Compound & Symmetry & Theory & Result \\
\hline
Ti6AlGe & P-6m2 & DFT-r2SCAN & electrons per atom (filled shells, Ti 3d) 3.0; band centre from the Fermi level (filled shells, Ti 3d) -1.43 eV; electrons per atom (filled shells, Al 3p) 2.7; band centre from the Fermi level (filled shells, Al 3p) -2.54 eV; electrons per atom (filled shells, Ge 4s) 1.4; band centre from the Fermi level (filled shells, Ge 4s) -9.42 eV \\
Fe$_2$PdBr$_6$Cl$_2$ & P-3, no. 147 & r2SCAN+U+rVV10 & field gradient Vzz (Fe) -4.15 ×10²¹ V/m²; field gradient's asymmetry (Fe) 0.00; field gradient Vzz (Br) 30.4 ×10²¹ V/m²; field gradient's asymmetry (Br) 0.75; quadrupole coupling size (Br) 227 MHz; highest NQR line (Br) 124 MHz \\
Mg$_2$Ni$_3$Ir & R-3m, no. 166 & DFT-r2SCAN & mean Bader basin volume (Mg) 5.6 Å³; mean Bader basin volume (Ni) 15.1 Å³; mean Bader basin volume (Ir) 25.1 Å³ \\
AgIn$_6$Sn$_2$ & C2/m, no. 12 & DFT-r2SCAN & interband ε2 (3 eV) 7.6; interband ε2 (5 eV) 1.7 \\
EuNi$_9$In$_2$ & P4/mbm, no. 127 & DFT-r2SCAN & volume 13.6 Å³/atom \\
Mg$_2$Al$_2$Se$_3$S$_2$ & P-3m1, no. 164 & r2SCAN+rVV10 & bulk over shear modulus 1.75; longitudinal sound speed 4.63 km/s; transverse sound speed 2.64 km/s; mean sound speed 2.93 km/s; Debye temperature 312 K; minimum lattice thermal conductivity 0.70 W/(m K) \\
C$_{10}$H$_{10}$N$_8$ & P2$_1$/c, no. 14 & r2SCAN+rVV10 & electron mass (along b) 0.57 m_e; electron mass (at 6° from the normal to the ab plane) 1.9 m_e; electron mass (at 6° from a) 6.1 m_e \\
C13H5F5O2 & P21 & r2SCAN+rVV10 & electrons per atom (filled shells, F 2p) 5.2; band centre from the valence band top (filled shells, F 2p) -6.81 eV \\
C$_8$H$_8$ClNO$_2$ & P2$_1$, no. 4 & r2SCAN+rVV10 shifted to the HSE06 gap & onset of direct absorption at 1 per μm 3.59 eV; theoretical onset above band gap 0.19 eV; onset of direct absorption at 10 per μm 3.60 eV; direct absorption at 589 nm 0.00 per μm; efficiency of an ideal solar cell 0.5 μm thick by direct absorption 0.8 % \\
Ca$_2$MgPd$_3$Ge$_4$ & P-4m2, no. 115 & DFT-r2SCAN & states at the Fermi level 0.46 per eV per atom \\
Ba2Co2P2N & C2/m & DFT-r2SCAN & largest spin moment within a sphere 1.17 μB \\
UPuFeRu & F-43m, no. 216 & DFT-r2SCAN & interband ε2 (3 eV) 23; interband ε2 (5 eV) 14 \\
La$_2$NI$_2$F & Ibam, no. 72 & DFT-r2SCAN & r2SCAN gap without the coupling 3.06 eV \\
Y3Pd4Zn2 & C2/m & DFT-r2SCAN & permittivity at 633 nm (ε1) -6.5; permittivity at 633 nm (ε2) 12 \\
Mg$_5$MnI$_{12}$ & C2/m, no. 12 & r2SCAN+U+rVV10 & electrons per atom (filled shells, Mn 3d) 5.3; band centre from the valence band top (filled shells, Mn 3d) -3.65 eV; electrons per atom (filled shells, I 5p) 5.6; band centre from the valence band top (filled shells, I 5p) -1.70 eV \\
SrMn$_3$(P$_2$O$_7$)$_2$ & P2$_1$/c, no. 14 & r2SCAN+U & bulk over shear modulus 2.04; longitudinal sound speed 6.31 km/s; transverse sound speed 3.43 km/s; mean sound speed 3.83 km/s; Debye temperature 494 K; minimum lattice thermal conductivity 1.4 W/(m K) \\